{"compound": "beta-moly disilicide", "space_group": "P6222", "system": "Fe incorporated on the Mo sublattice (FeMo), 1 in 9", "method": "LDA", "theoretical gap between the highest occupied and lowest unoccupied levels [eV]": 0.000}
{"compound": "In8PAs6Sb", "space_group": "Fmm2", "system": "Ge substituting for In (next to 2 As, 1 P and 1 Sb), 1 in 16", "method": "r²SCAN", "theoretical gap between the highest occupied and lowest unoccupied levels [eV]": 0.000}